With r2SCAN+rVV10, we obtain for a surface Rh atom (bonded to 9 Rh, and to N of the adsorbate; 0.1 Å above the adsorbate-free surface's top heavy atom) beside intact adsorbed MeNH2 on bare Rh(111) surface (adsorbate coverage of 1.01 per nm²) a shortest bond length Rh-Rh of 2.69 Å, a longest bond length Rh-Rh of 2.73 Å and a bond length Rh-N (to the adsorbate) of 2.13 Å.